First-principles data

| Compound | Functional | Remark | Result |
|---|---|---|---|
| GdSb(100)/cubic TaN(100) | r²SCAN+rVV10 | - | separation work 1.44 J m-2; d_min (film–substrate) 2.60 angstrom; Φ(GdSb) − Φ(TaN) 0.994 eV |
| PdSb2(100)/TaS3(10-2) | r²SCAN+rVV10 | - | separation work 0.313 J m-2; d_min (film–substrate) 2.78 angstrom; Φ(PdSb2) − Φ(TaS3) -0.0436 eV |
| SrV2O6(100)/Ca2AsI(0001) | r²SCAN+rVV10 | - | separation work 0.492 J m-2; d_min (film–substrate) 2.28 angstrom; interface dipole 1.47 eV |
| PtSi(101)/cubic LaAlO3(110) | r²SCAN+rVV10 | this method failed a lab check: work of separation | separation work 1.32 J m-2 |
| cubic CdSe(110)/MgO(100) | r²SCAN+rVV10 | - | separation work 0.348 J m-2; d_min (film–substrate) 2.42 angstrom; interface dipole 0.948 eV |
| tetragonal ZrO2(100)/InSb(110) | r²SCAN+rVV10 | - | separation work 0.742 J m-2; d_min (film–substrate) 2.19 angstrom; interface dipole -1.25 eV |
| Fm-3m Ag(110) on R-3c RhF3(10-14) | r²SCAN+rVV10 | this method failed a lab check: work of separation | separation work 1.91 J m-2 |
| P63/mmc Cr2AlC(0001) on I4/m Ti5Se4(110), fit 2 | r²SCAN+rVV10 | - | separation work 2.45 J m-2; d_min (film–substrate) 2.30 angstrom; Φ(Cr2AlC) − Φ(Ti5Se4) 1.06 eV |
| hexagonal CdSe(10-10)/BaAl2Te4(100) | r²SCAN+rVV10 | - | separation work 0.269 J m-2; d_min (film–substrate) 3.01 angstrom; interface dipole 0.421 eV |
| BaZnO2(01-12)/AlInAs2(100) [zincblende (110)] | r²SCAN+rVV10 | - | separation work 1.81 J m-2; d_min (film–substrate) 1.76 angstrom; interface dipole -1.34 eV |
| Te(10-10)/Ag2BaGeS4(110) | r²SCAN+rVV10 | - | separation work 0.485 J m-2; d_min (film–substrate) 2.77 angstrom; interface dipole -0.120 eV |
| MnAl(201)/Au(111), lattice match 2 | r²SCAN+rVV10 | - | separation work 3.05 J m-2; d_min (film–substrate) 2.64 angstrom; Φ(MnAl) − Φ(Au) -1.02 eV |
| Ba2TiO4(10-1)/Ho2O3(110) | r²SCAN+rVV10 | - | separation work 1.42 J m-2; d_min (film–substrate) 2.20 angstrom; interface dipole -0.765 eV |
| Al(111)/LiTl(110), lattice match 3 | r²SCAN+rVV10 | - | separation work 1.31 J m-2; d_min (film–substrate) 2.78 angstrom; Φ(Al) − Φ(LiTl) 0.457 eV |
| YAg(111)/CoPt(101) | r²SCAN+rVV10 | - | separation work 3.38 J m-2; d_min (film–substrate) 2.71 angstrom; Φ(YAg) − Φ(CoPt) -2.35 eV |
| TiSe(10-10)/ScNi2(100) | r²SCAN+rVV10 | - | separation work 2.32 J m-2; d_min (film–substrate) 2.32 angstrom; Φ(TiSe) − Φ(ScNi2) -0.350 eV |